First-principles data

compound; symmetry; functional; DOS at EF [per eV per atom]
Y₄SnPSe₂; #10; r2SCAN+rVV10; 0.25
Fe₂Rh₅Zn; #139; r2SCAN; 0.69
La₂Pt₂Cu; #71; r2SCAN; 0.72
Ni₆Rh₅Pt; #71; r2SCAN; 1.04
SrIr₄Sn₆; #121; r2SCAN; 0.19
Cs₄PaO₅; #79; r2SCAN+rVV10; 0.68
CuV₂Se₄; #227; r2SCAN; 0.61
Y6SiS5; C2/m; r2SCAN; 0.35
La3Co2In7; Cmmm; r2SCAN; 0.44
Ta₂Mn₃Ir; #166; r2SCAN; 0.83
Ba₂SrSn₂; #127; r2SCAN; 0.84
BaMnSe₃; #11; r2SCAN+rVV10; 0.30